Formula; Space group; System; Theory; Remark; Result
Si; #227; slip by 1/6[11-2] on the (111) plane, glide set, n-type, free carriers 2×10²⁰ /cm³; LDA on r²SCAN geometries; not checked against measurements; "γus (normal relaxation only) 1792 mJ/m²; γ-surface energy at the full slip vector, atoms relaxed only perpendicular to the slip plane 37.8 mJ/m²"
amorphous HfO2 between TiN(001) electrodes; -; "O atom (bonded to 3 Hf at 2.15 to 2.21 Å and 1 Ti at 2.21 Å; 2.2 Å into the amorphous HfO2 from the electrode's outer plane) in a stack"; PBEsol ΔSCF on r²SCAN geometries; "atoms' shifts narrowly missed their lab check; one small model of the interface; the stack has a lower, rebuilt form; the oxide's binding energies are probably too high"; O 1s BE (vs. EF, calibrated to one measured line) 531.47 eV